Calculated properties

According to HSEsol, Ti3SiO8 (C2/m, no. 12) has a calculated smallest direct gap of 2.933 eV.